First-principles data

| Formula | Symmetry | System | Method | Remark | Result |
|---|---|---|---|---|---|
| Cd1 O1 | Fm3̄m, No. 225 | Er on the Cd site (Er(Cd)), substitution level 1/16 | GGA-PBEsol | - | a-axis length 4.708 angstrom; average of the 6 shortest interatomic distances from the doping site 2.303 angstrom; relative variation of the volume per atom 1.115 % |
| Cd2 Hg1 S4 Zn1 | P1, No. 1 | neutral missing S atom (v(S)) (next to 3 Cd and 1 Zn), 32-atom host supercell, chemical potentials taken from the elemental phases | GGA-PBEsol | - | formation energy 2.42 eV |
| Cu2 Pt1 Zn3 | P3̄m1, No. 164 | Mg on the Zn site (Mg(Zn)) (next to 7 Cu, 1 Pt and 6 Zn), substitution level 1/18 | GGA-PBEsol | - | substitution energy -0.11 eV |
| Cr2 Ni13 | P1̄, No. 2 | - | r2SCAN+rVV10 | - | density of states within about 0.4 eV of the Fermi energy 1.499 states/eV per atom |
| Au1 Mg1 Y2 | - | (110) surface slab, approx. thickness 8 Å, Cu instead of the outermost Au | HSE | - | vacuum work function 3.49 eV |
| C2 Fe1 Y2 | C2/m, No. 12 | (0 0 1) slab, 5.6 Å thick film | GGA-PBEsol | - | magnetic moment 0.19 Bohr magnetons per atom |
| Na6Np2O7N | P1 | far pair | MS-B86bl | - | total spin moment ms of the cell 6 μ_B; largest local magnetic moment (spin contribution) 1.966 μ_B |
| Ge2 Ru2 Sr1 | Fddd, No. 70 | - | DFT-LDA | - | cell volume per atom 19.7 Å3/atom |
| C5 Ta3 Zr2 | I4/mmm, No. 139 | (0 0 1) slab, 11.3 Å thick film | TASK | - | calculated Eg 0.00 eV |
| Ag2 Ba4 N1 | P2₁/m, No. 11 | (0 1 0) slab, 7.7 Å thick film | optB88-vdW | doubtful: it includes the strain energy of another functional's geometry | surface energy γ 0.35 J/m^2 |
| Si2 Ta1 Zr3 | Fmm2, No. 42 | - | HSE | - | density of states within about 0.2 eV of the Fermi energy 0.356 states/eV per atom |
| Co1 Ga1 Pt1 Sc1 | F4̄3m, No. 216 | - | GGA-PBEsol | - | magnetic moment 0.25 Bohr magnetons per atom |